DFT (r2SCAN) predicts that w-BN (space group P63mc) has a magnetization M of 0.00 Bohr magnetons per atom.